DFT results

Crystal  System  Method  Remark  Result
a free-standing (110) film of 8 cation layers cut from monoclinic (P21/c) HfO2  with 3 × (O added as a peroxide) on each face per 38 Å² cell  LDA on r2SCAN+rVV10 geometries  not checked against measurements  surface energy σ (mean of both faces, relative to the crystal and free O2 at 0 K) 1.84 J/m²; energy with respect to the bulk monoclinic (P21/c) phase and isolated O2 at 0 K 545.2 meV per cation; ΔE per O added as peroxide (from bare film + O2, ΔE < 0 favourable) 0.099 eV; size of the vacuum-level shift from one face to the other 0.01 eV
a free-standing (011) film of 8 cation layers cut from polar orthorhombic (Pca21) ZrO2  polar axis c, with 1 × (O replaced by N on the positive face and H⁺ added on the negative face) per 38 Å² cell  LDA on r2SCAN+rVV10 geometries  not checked against measurements  surface energy σ (mean of both faces, relative to the crystal and free NH3 and H2O at 0 K) 1.88 J/m²; relative energy ΔE with the bulk m-phase (P21/c) and isolated NH3 and H2O at 0 K as reference states 595.5 meV per cation; E(parent bulk) − E(monoclinic P21/c bulk) 40.1 meV per cation
free-standing Hf0.5Zr0.5O2 slab (parent phase: polar orthorhombic Pca21, orientation: (111), cation layers: 5)  polar c axis, alternating Hf/Zr planes, (1×2) surface cell, 1 O²⁻ added to the positive face and as many removed from the negative face per 91 Å²  PBEsol on r2SCAN+rVV10 geometries  not checked against measurements  surface energy σ (mean of both faces) 1.28 J/m²; E_rel (reference: bulk monoclinic P21/c) 418.3 meV per cation; E(parent bulk) − E(monoclinic P21/c bulk) 55.2 meV per cation; reaction energy per pair of charges placed on the surfaces, relative to the clean slab (negative if favourable) -0.776 eV; vacuum-level shift on going from the negatively to the positively polarised face 0.22 eV